DFT-HSE06 run on Lu3HfPd4 in Cm, +1.6% uniaxial strain along [001] finished: computed band gap = 0.00 eV
MS0 run on Hg3Sn2Se2Te3 in R3m finished: computed band gap = 0.00 eV
DFT-r2SCAN run on RuMo₂Al in Ama2 finished: resistivity at 300 K = 30.8 μΩ cm
SG4 run on La₃O₄Br in P4/mmm finished: bulk modulus = 55 GPa
SOGGA run on ScBi₃S₆ in R3̄ finished: energy of formation = -0.72 eV per atom
DD-RSH-CAM run on Cs₂MgC₂O₆ in R3̄m finished: computed band gap = 8.25 eV
HSEsol run on α-MgH₂ finished: computed smallest direct gap = 5.642 eV
optPBE-vdW run on Be₅Ti in P6/mmm finished: volume = 9.5 Å³ per atom